amorphous HfO2 surface with an OH density of 6.7 nm⁻², reaction O-[C3H9Si]* + InMe3 → O-InMe2* + [C3H9Si]Me (InMe3 = trimethylindium) at a full inhibitor layer of (dimethylamino)trimethylsilane (bound by SiMe3(NMe2) + H* → SiC3H9* + C2H7N; 2.5 per nm²), less one molecule per cell,, lateral cell area: 1.19 nm² by r2SCAN+rVV10 (remark: one patch of a glass that a learned potential made) -> Bader net atomic charge of the reacting O at the saddle point -1.45 e, Bader net atomic charge of the reacting Si at the saddle point 2.92 e, Bader net atomic charge of the reacting In at the saddle point 1.40 e, Bader net atomic charge of the reacting C at the saddle point -0.60 e
methylated amorphous SiO2 (a model of SiOCH), with 2.8 Si-CH3 and 1.4 OH per nm², carrying the product of O-H* + Mo(PhEt)2 → O-Mo(PhEt)(PhEt·H)*, reaction Mo(PhEt)(PhEt·H)* + H2 → MoH(PhEt)(PhEt·H)* + H* (with that H on an atom that held the fragment), 1.45 nm² cell, gas at 10 Pa by transition-state theory on r2SCAN+rVV10 (remark: not checked against measurements; a by-product's leaving isn't counted; a lower path may exist; a product has no bond to the surface, and might desorb; one patch of a glass that a learned potential made; other bonds change too; the precursor's own reaction is doubtful; the product can fall back, so it assumes a further step that takes 1 s; the slab may have a lower form; with estimated vibrations) -> log10 of the net rate per site in s⁻¹ at 150 °C, for this reaction in the absence of competing ones -10.7, log10 of the net rate per site in s⁻¹ at 250 °C, for this reaction in the absence of competing ones -10.8, log10 of the net rate per site in s⁻¹ at 350 °C, for this reaction in the absence of competing ones -10.9, log10 of the net rate per site in s⁻¹ at 450 °C, for this reaction in the absence of competing ones -11.1
clean tungsten (110) surface, reaction [C6H12BO2]* + Hf(NMe2)4 → NMe2* + [C6H12BO2]Hf(NMe2)3* (Hf(NMe2)4 = tetrakis(dimethylamido)hafnium) at a full inhibitor layer of pinacolborane (bound by HBpin → BC6H12O2* + ½ H2; 2.7 per nm²), at a gas pressure of 10 Pa, in a 1.48 nm² simulation cell by transition-state theory on rev-vdW-DF2//r2SCAN+rVV10 (remark: not checked against measurements; from a constrained structure, not a true saddle; the final products' energy is unknown; with estimated vibrations) -> log10 of the net rate per site in s⁻¹ at 150 °C, for this reaction in the absence of competing ones -56.8, log10 of the net rate per site in s⁻¹ at 250 °C, for this reaction in the absence of competing ones -47.2, log10 of the net rate per site in s⁻¹ at 350 °C, for this reaction in the absence of competing ones -40.7
bare TiN(100), reaction [C8H17S]* + Mo(CO)6 → [C8H17S]Mo(CO)5* + CO at a full inhibitor layer of 1-octanethiol (bound by OctSH → C8H17S* + ½ H2; 5.6 per nm²), less one molecule per cell,, 1.78 nm² cell, gas at 10 Pa by transition-state theory on rev-vdW-DF2//r2SCAN+rVV10 (remark: not checked against measurements; from a constrained structure, not a true saddle; its electronic state is in doubt; the final products' energy is unknown; the reference layer relaxed to a lower form; with estimated vibrations) -> log10 of the net rate per site in s⁻¹ at 150 °C, for this reaction in the absence of competing ones -38.3, log10 of the net rate per site in s⁻¹ at 250 °C, for this reaction in the absence of competing ones -31.4, log10 of the net rate per site in s⁻¹ at 350 °C, for this reaction in the absence of competing ones -26.6
clean ruthenium (0001) surface, reaction Hf(NMe2)4 → C8H23HfN4* + H* (by C-H scission; Hf(NMe2)4 = tetrakis(dimethylamido)hafnium) at a full inhibitor layer of (dimethylamino)dimethyl(octyl)silane (bound by SiMe2(nOct)(NMe2) → SiC12H28N* + ½ H2; 1.9 per nm²), less one molecule per cell,, lateral cell area: 1.57 nm² by rev-vdW-DF2//r2SCAN+rVV10 (remark: not checked against measurements; the inhibitors move aside, over an unknown barrier; the reference layer relaxed to a lower form) -> energy of the adsorbed products relative to the separated reactants -0.69 eV
clean copper (111) surface, reaction SiH2(NEt2)2 → SiH(NEt2)2* + H* (SiH2(NEt2)2 = bis(diethylamino)silane) at a full inhibitor layer of butanethiol (bound by BuSH → C4H9S* + ½ H2; 6.1 per nm²), lateral cell area: 1.48 nm² by rev-vdW-DF2//r2SCAN+rVV10 (remark: not checked against measurements; a surface atom is drawn up, over an unknown barrier; from a constrained structure, not a true saddle; its electronic state is in doubt) -> ETS relative to the separated reactants 3.16 eV, activation energy from the adsorbed state 3.59 eV, ΔETS = ETS(with inhibitor) − ETS(without inhibitor), best site on each surface 4.26 eV